Computed values

Task: estimate the r2SCAN+rVV10 result for Na4TiS4 (space group Pnma).
Answer: volume per atom 22 Å3/atom

Task: estimate the r2SCAN+rVV10 result for LiYSe2 (space group P3m1).
Answer: volume per atom 23 Å3/atom

Task: estimate the r2SCAN result for PON (space group P2221).
Answer: volume per atom 13 Å3/atom

Q: What does r2SCAN give for Zr4TiTc4 (space group I4/mmm)?
A: The volume per atom is 18 Å3/atom.